r2SCAN gives a Zn atom (bonded to 4 O; 3.84 Å from the defect) at an O vacancy holding one H (charge +1; as H on metal; the missing O was bonded to 1 In, 1 Ga and 1 Zn; nearest metals In at 1.8 Å, Zn at 2.5 Å, Ga at 2.6 Å, In at 3.2 Å and Zn at 3.4 Å) in a-InGaZnO (In:Ga:Zn = 1:1:4) (remark: not checked against measurements; a learned potential made the glass; without the cell's charged background, about 0.2 eV higher per unit of positive charge; with the core hole its sign may differ) an initial-state Zn 1s core-level binding energy shift relative to the Zn average in the defect-free film of -0.13 eV and a Zn 1s binding energy shift in the initial-state approximation, relative to the same atom without the defect of -0.24 eV.
a collision-limit estimate on ωB97M-V//PBE0-D3(BJ) predicts that the gas-phase reaction B(CF3)3 → B(CF3)2 + CF3 (remark: not checked against measurements) has a log10 of the upper limit to the high-pressure-limit rate constant (s⁻¹) at 200 °C of -27.5, a log10 of the upper limit to the high-pressure-limit rate constant (s⁻¹) at 300 °C of -19.2 and a log10 of the upper limit to the high-pressure-limit rate constant (s⁻¹) at 400 °C of -13.4.
B3LYP-D4/C-PCM with no outer waters gives the aqueous [Cd(C2H7NO)(H2O)4]²⁺ ion (octahedral, singlet, ligand bound by 1 alcohol OH and 1 amine N, protonated at coordinated alcohol O; ligand, in any protonation state: ethanolamine) an O–H bond length for the most positively charged H of 0.971 Å, a zero-point vibrational energy (ZPVE) of 514.9 kJ/mol and a number of atoms coordinated to Cd of 6.
optB88-vdW//rev-vdW-DF2 gives the reaction CH2C(O)CHC(CH2)O* → CH2C(O)CHCO* + CH2* on Ni(111) (remark: not checked against measurements) a ΔE_rxn (species adsorbed separately) of 0.49 eV.
r2SCAN-D4//ωB97X-D3(BJ) gives the gas-phase dissociative ionization e⁻ + Zn(GeH3)Cl → Zn(GeH3) + Cl⁺ + 2 e⁻ (remark: not checked against measurements) a thermochemical threshold E_th(0 K) of 17.56 eV.
CCSD(T)//PBE0-D3(BJ) gives the gas-phase reaction Si(NMe2)3(NiPr2) → SiH(NMe2)3 + iPrN=CMe2 (remark: not checked against measurements) a ΔH_298K for the reaction of 121.2 kJ/mol.
DD-PBE0 gives substitutional N at the O site in a-InGaZnO with In:Ga:Zn = 1:3:2 (O site, originally CN = 3 with r(O–Ga) = 1.82, 1.88 Å and r(O–Zn) = 1.94 Å) (remark: a learned potential made the glass; not checked against measurements, and a related check on crystals missed; a single hole may be bound too weakly; one site in one model) a donor ionization energy (0/+) of 1.86 eV, a (-/0) acceptor level below the conduction band of 1.47 eV, a (0/+) donor level above the valence band of 2.04 eV and an acceptor ionization energy (-/0) of 2.43 eV.
ωB97M-V//r2SCAN+rVV10 predicts that the reaction [C4H11O2Si]* + Ru(tmm)(CO)3 → [C4H11O2Si]Ru(tmm)(CO)2* + CO (Ru(tmm)(CO)3 = tricarbonyl(trimethylenemethane)ruthenium) at a full inhibitor layer of butyltrihydroxysilane (bound by Si(nBu)(OH)3 + H* → SiC4H11O2* + H2O; 2.8 per nm²), less one molecule per cell, on OH-terminated amorphous SiO2 (4.1 OH nm⁻²) (1.45 nm² surface unit cell) (remark: not checked against measurements; one patch of a glass that a learned potential made; the slab has a lower form) has a ΔE, separated reactants → adsorbed products of 0.54 eV and a reaction energy from the separated reactants to the separated products of 0.74 eV.
ωB97X-D3(BJ) gives gaseous Rh(acac)3 (name: tris(acetylacetonato)rhodium) a Rh–O interatomic distance (central atom to ligand) of 1.996 Å, a θ_min(O–Rh–O) of 88 ° and a widest angle at rhodium between two Rh–O bonds of 176 °.
r2SCAN+rVV10//rev-vdW-DF2 predicts that the reaction RhCl(PF3)2* → RhCl(PF3)* + PF3* on Rh(111) (remark: the same calculation in rev-vdW-DF2 missed its lab check; it probably has a faster way to split; the slab's lower magnetic state isn't used) has an energy barrier for the surface reaction from the adsorbed initial state of 0.19 eV and a transition-state energy relative to the gas-phase reactant of -3.67 eV.
ωB97M-V//ωB97X-D3(BJ) predicts that the product complex of the gas-phase ligand exchange AlCl3 + Al(N(CH3)2)3 → Al(N(CH3)2)Cl2 + Al(N(CH3)2)2Cl (singlet) (remark: not checked against measurements) has an enthalpy minus the summed enthalpies of the isolated reactants, all at 298 K of -297.3 kJ/mol.
r2SCAN predicts that chlorine substituting for oxygen in amorphous Ga2O3 (O site originally coordinated by three Ga atoms at 1.81, 1.89 and 1.90 Å) (remark: a learned potential made the glass; not checked against measurements; one site in one model; the ion has left its site, so it's more like an interstitial near a neutral vacancy) has a (-/+) transition level below the conduction band of 0.09 eV.